DFT results

[MS2] boron nitride in P-6m2: electron band mass = 0.81 m_0
[DFT-PBE] ordered Hf0.5Ti0.5O2(100) surface in I-4m2, thickness t = 3.9 Å: ionization energy = 7.14 eV
[BLYP] rhombohedral tetraaluminium tricarbide(11-20) surface, thickness t = 6.7 Å: electron affinity χ = 2.81 eV
[AM05] Ge5Si7 in P1, neutral germanium-site vacancy (VGe) (site 5 of 5), 24-atom host supercell, Ge-rich regime (remark: doubtful: it includes the strain energy of another functional's geometry): energy of formation = 3.06 eV
[MACE-MPA-0 (machine-learned potential)] SnPtSe4 in P-3m1, chromium on the platinum site (CrPt), site fraction 1/4 (remark: doubtful: it includes the strain energy of another functional's geometry): substitution energy = 0.11 eV
[optB88-vdW] WMoSe2Te2 in Pm, iodine on the selenium site (ISe) (site 1 of 4), x_I = 25% (remark: doubtful: the average over energy may be far from the value at the Fermi level itself, and can even change the other way): D(E) averaged from about 0.4 eV below to about 0.4 eV above EF = 0.324 states/eV per atom
[PET-OMat-S (machine-learned potential)] ordered Ge0.5Si0.5O2 in Cmmm, neutral germanium-site vacancy (VGe), 24-atom host supercell, chemical potentials taken from the elemental phases: energy of formation = 10.25 eV
[DFT (LDA)] MgZrInC in P-6m2, oxygen on the carbon site (OC), site fraction 1/8 (remark: doubtful: the cell isn't fully relaxed): substitution energy = -4.75 eV
[DFT-PBEsol] arsenous iodide, cadmium on the arsenic site (CdAs) in a sheet, site fraction 1/8: substitution energy = -0.03 eV
[DFT-PBEsol] ordered Mo0.5W0.5N in P-6m2, neutral molybdenum-site vacancy (VMo), supercell of 32 atoms: average nearest-neighbor outward relaxation at the defect site = 0.016 Å, maximum host-atom displacement Δr_max = 0.122 Å
[DFT (r2SCAN)] NaZnAs in P4/nmm, neutral oxygen interstitial defect (O(i)), supercell of 24 atoms: theoretical widest band gap in the vicinity of the Fermi level = 0.833 eV, theoretical occupied-unoccupied gap = 0.833 eV
[PBEsol+D3(BJ)] MgCd4ZnSe6 in Pm, chlorine on the selenium site (ClSe) (site 2 of 6), site fraction 1/12 (remark: doubtful: it includes the strain energy of another functional's geometry): substitution energy = 0.47 eV
[DFT (r2SCAN)] 2H-SiC in P63mc, P substituting for Si, 1 in 18: theoretical widest band gap in the vicinity of the Fermi level = 2.697 eV, theoretical occupied-unoccupied gap = 0.000 eV [expt.: undoped SiC (2H, P63mc): band gap = 3.2 eV]
[DFT-PBE] dititanium carbide in I4_1/amd, phosphorus on the carbon site (PC), site fraction 1/8 (remark: doubtful: it includes the strain energy of another functional's geometry): substitution energy = 0.77 eV
[hybrid DFT (HSE06)] SrPbMgMoO6 in I-4 (remark: doubtful: it includes the strain energy of another functional's geometry): energy of mixing ΔE_mix (reference states: Sr2MgMoO6 and Pb2MgMoO6, both in space group I4/m) = -1.079 meV/atom
[AM05] PbSi2Ge3(010) surface in Imm2, thickness t = 12.2 Å (remark: doubtful: it includes the strain energy of another functional's geometry): γ_surf = 0.97 J m-2